DFT results

Ag8Ge3S12Si [P1] was studied in r2SCAN meta-GGA, where its volume equals 22.0 Å³/atom. AlSr2Zn3 [P-6m2] was studied in AM05, where its volume equals 24.4 Å³/atom.